Computed values

r2SCAN+rVV10 gives monoclinic La$_{6}$As$_{2}$P$_{3}$Te (C2/m) an ε′(633 nm) of 9.1 and an imaginary part of the dielectric constant at a wavelength of 633 nm of 7.4.
DFT (r2SCAN) gives orthorhombic HfNiRhCu (Pmmm) a 5d orbital population per Hf atom (occupied states) of 3.1, a centre of gravity of the occupied Hf 5d states with respect to the Fermi energy of -3.90 eV, a 3d orbital population per Ni atom (occupied states) of 8.9, a centre of gravity of the occupied Ni 3d states with respect to the Fermi energy of -2.42 eV, a 4d orbital population per Rh atom (occupied states) of 8.4 and a centre of gravity of the occupied Rh 4d states with respect to the Fermi energy of -3.54 eV.